DFT results

CsI3Ra (space group No. 62) by DFT-PBE → calculated least direct gap 3.87 eV
silver hexachloroplatinate (space group No. 148) by DFT-HSE06 → calculated least direct gap 2.86 eV, calculated band gap with spin-orbit coupling 2.78 eV
Mg3AlN3 (space group R3m) by DFT-HSE06 → calculated least direct gap 3.20 eV
Cd2CuGaTe4 (space group No. 121) by DFT-HSE06 → calculated least direct gap 1.34 eV
CaInKSb2 (space group No. 119) by HSEsol → calculated least direct gap 0.75 eV, density 4.26 g/cm³
FeMnRbS3 (space group No. 20) by DFT-r2SCAN → calculated least direct gap 0.92 eV
Mg2TiO4 (space group Pbam) by DFT-HSE06 → calculated least direct gap 4.24 eV
Mg2NbN3 (space group C2/c) by DFT-HSE06 → calculated least direct gap 1.72 eV
Li6LaSb3 (space group R-3m) by DFT-HSE06 → calculated least direct gap 1.23 eV
AlLa2O6Sc (space group No. 12) by DFT-HSE06 → calculated least direct gap 5.57 eV, density 6.17 g/cm³, energy above competing phases 22 meV/atom
B2Ba4N4O (space group No. 64) by DFT-r2SCAN → calculated least direct gap 3.46 eV
Cd3Se4Tl2 (space group No. 21), no spin by r2SCAN+rVV10 → calculated least direct gap 1.65 eV
HgSi2H6 (space group Pnnm) by r2SCAN+D4 → calculated least direct gap 3.12 eV
B1 thallium chloride by DFT-HSE06 → calculated least direct gap 3.02 eV [measured: TlCl (CsCl structure, Pm-3m): smallest direct gap = 3.41 eV (4.2 K, X6+ to X6-)]
Cs2PtP6 (space group P-31m) by DFT-HSE06 → calculated least direct gap 0.99 eV
AuInTe2 (space group No. 122) by HSE06+D3 → calculated least direct gap 0.21 eV, density 7.44 g/cm³, energy above competing phases 31 meV/atom